Computed values

formula, symmetry, case, method, remark, result
2H-WSe2, -, point defect As_W, HSE06 hybrid DFT, -, "dNN(As–Se) at q = 0 2.49 Å; As off-site displacement, q = 0 0.58 Å; dNN(As–Se) at q = -1 2.50 Å; As off-site displacement, q = -1 0.59 Å"
WPt2, Immm, "r2SCAN structure, axes a < b < c", PBEsol + Boltzmann transport with a constant mean free path, the same calculation in r2SCAN missed its lab check; so anisotropic that a polycrystal's value can lie far from the mean, apparent carrier concentration from the magnitude of the mean Hall coefficient at 295 K 4.11 ×10²² cm⁻³; Hall mobility per nm of mean free path at 295 K 1.72 cm² V⁻¹ s⁻¹